TiN(111), with a full layer of F in the places of the next N versus methylated amorphous SiO2 (a model of SiOCH), with 2.8 Si-CH3 and 1.4 OH per nm², initial uptake of tricarbonyl(2,3-dimethylbutadiene)ruthenium with no inhibitor, precursor at 10 Pa
functional: transition-state theory on r²SCAN+rVV10 (no better than guessing on published processes)
remark: this method missed its lab check on sticking probabilities; first steps on ideal surfaces, not a film's selectivity; one patch of a glass that a learned potential made; the slab may have a lower form; this approach missed its lab check on selectivity; uptake on F-covered TiN may be too high; uptake on SiOCH may be too low
log10 of the uptake rate on F-covered TiN over that on SiOCH (150 °C): -5.7